| Crystal | Space group | Case | Theory | Remark | Result |
|---|---|---|---|---|---|
| Cr3CAs(110) surface | Cmcm | 5.6 Å thick film | HSE | not the ground state; doubtful: it includes the strain energy of another functional's geometry | surface energy per unit area 1.30 J m⁻² |
| ScFe4P2(001) surface | P42/mnm | 5.3 Å thick film | HSE | - | calculated electronic band gap 0.00 eV |
| La9ScSn2 | P4/mmm | neutral La interstitial, 24-atom cell, from the pure elements | PET-MAD-S 1.6 (machine-learned potential) | - | defect formation energy 0.71 eV |
| Hf7TiZn2Ge2C4 | P3m1 | middle pair | r2SCAN+SOC | - | DOS near E_F (about ±0.4 eV) 0.397 states/eV per atom |
| Ba5Ga2Sb | Fmmm | La(Ba) (4-fold site), substitution level 1/20 | SOGGA | - | DOS near E_F (about ±0.4 eV) 0.975 states/eV per atom |
| SrCuInSe3(010) surface | P21/m | 4.0 Å thick film | r2SCAN+D3(BJ)-ATM | - | ionization energy 5.28 eV |
| Cd5ZnS4TeSe | Pm | - | PET-OMat-S (machine-learned potential) | - | B_0 49 GPa |
| MoSeTe | Imm2 | isolated sheet, layer number N = 1 | HSE | - | conduction band minimum below the vacuum level 3.77 eV |